{"formula": "monoclinic C₄H₁₂Br₄CuN₂", "sg": "C2/c, no. 15", "case": "at 9 GPa", "xc": "PBEsol+DMFT", "max. long-lived d moment (PM state) [μB]": 0.080, "largest instantaneous d-shell magnetic moment [μB]": 0.356, "quasi-particle mass in units of the bare band mass": 1.028}
{"formula": "rhombohedral TiAlO₃", "sg": "R-3, no. 148", "case": "+0.5% (0001) biaxial strain", "xc": "PBEsol+DMFT", "max. long-lived d moment (PM state) [μB]": 0.645, "largest instantaneous d-shell magnetic moment [μB]": 1.360, "quasi-particle mass in units of the bare band mass": 2.251}
{"formula": "ZrCrSb", "sg": "Pnma", "case": "-0.8% uniaxial strain along [010]", "xc": "PBEsol+DMFT", "max. long-lived d moment (PM state) [μB]": 3.579, "largest instantaneous d-shell magnetic moment [μB]": 3.819}
{"formula": "cubic HfCrRuAl", "sg": "F-43m, no. 216", "xc": "PBEsol+DMFT", "max. long-lived d moment (PM state) [μB]": 3.075, "largest instantaneous d-shell magnetic moment [μB]": 3.372}
{"formula": "orthorhombic Mg₄NiRhFe₂Sb₄", "sg": "I222, no. 23", "xc": "PBEsol+DMFT", "max. long-lived d moment (PM state) [μB]": 1.476, "largest instantaneous d-shell magnetic moment [μB]": 2.112, "quasi-particle mass in units of the bare band mass": 2.401}
{"formula": "tetragonal RhCo₆Pt", "sg": "P4/mmm, no. 123", "xc": "PBEsol+DMFT", "max. long-lived d moment (PM state) [μB]": 0.856, "largest instantaneous d-shell magnetic moment [μB]": 1.665, "quasi-particle mass in units of the bare band mass": 2.231}
{"formula": "MnFe2Si", "sg": "P4/mmm", "xc": "PBEsol+DMFT", "max. long-lived d moment (PM state) [μB]": 3.184, "largest instantaneous d-shell magnetic moment [μB]": 3.432}
{"formula": "tetragonal CrCoCuCd", "sg": "P4/nmm, no. 129", "xc": "PBEsol+DMFT", "max. long-lived d moment (PM state) [μB]": 3.330, "largest instantaneous d-shell magnetic moment [μB]": 3.628}
{"formula": "cubic ScRu₂", "sg": "Fd-3m, no. 227", "xc": "PBEsol+DMFT", "max. long-lived d moment (PM state) [μB]": 0.148, "largest instantaneous d-shell magnetic moment [μB]": 1.547, "quasi-particle mass in units of the bare band mass": 1.220}
{"formula": "trigonal MoSn₂S₆", "sg": "P-31m, no. 162", "xc": "PBEsol+DMFT", "max. long-lived d moment (PM state) [μB]": 0.390, "largest instantaneous d-shell magnetic moment [μB]": 1.872, "quasi-particle mass in units of the bare band mass": 1.234}
{"formula": "ScRhGa", "sg": "Pnma", "xc": "PBEsol+DMFT", "max. long-lived d moment (PM state) [μB]": 0.024, "largest instantaneous d-shell magnetic moment [μB]": 1.179, "quasi-particle mass in units of the bare band mass": 1.024}
{"formula": "tetragonal FeCu₁₂In₃", "sg": "P4/mmm, no. 123", "case": "+1.5% uniaxial deformation along [100]", "xc": "PBEsol+DMFT", "max. long-lived d moment (PM state) [μB]": 2.439, "largest instantaneous d-shell magnetic moment [μB]": 2.654}